First-principles data

| Compound | Symmetry | Functional | Result |
|---|---|---|---|
| Cd4Te3S | Pmn21 | r2SCAN+rVV10 | per-atom electron population of the occupied Cd(4d) states 10; Cd 4d-band center vs. VBM (occupied states) -8.21 eV; per-atom electron population of the occupied Te(5s) states 1.9; Te 5s-band center vs. VBM (occupied states) -10.67 eV; per-atom electron population of the occupied Te(5p) states 5.1; Te 5p-band center vs. VBM (occupied states) -1.86 eV |
| SnGaIn | No. 69 | r²SCAN | EFG V<sub>zz</sub> (In) -1.78 ×10²¹ V/m²; asymmetry parameter of the electric field gradient at In 0.42; magnitude of C<sub>Q</sub>(In) 33.2 MHz; highest In NQR frequency 5.45 MHz; EFG V<sub>zz</sub> (Ga) 2.05 ×10²¹ V/m²; asymmetry parameter of the electric field gradient at Ga 0.58 |
| Cu<sub>2</sub>TlCs<sub>2</sub>F<sub>7</sub> | No. 139 | HSE | largest sphere-integrated Cu moment magnitude 0.83 Bohr magnetons |
| Pd3Pt2Ag | P4/mmm | r²SCAN | Pd–Pt nearest-neighbor distance 2.77 angstrom; shortest Ag–Ag distance 2.78 angstrom |